Computed values

* W(110) slab with a p(2×1) array of O adatoms in threefold-coordinated hollows (½ monolayer), C atom (in C6H14N; bonded to 3 H and C; one of 4 alike) of the adsorbed product of the step SiH3(NiPr2) → SiH3* + NiPr2*, adsorbate coverage of 0.88 per nm²: PBEsol ΔSCF on r2SCAN+rVV10 geometries (remark: its lab check passed, but had no case like this; the product may have lower forms) C 1s binding energy (referenced to the Fermi level, calibrated to one measured line) 284.34 eV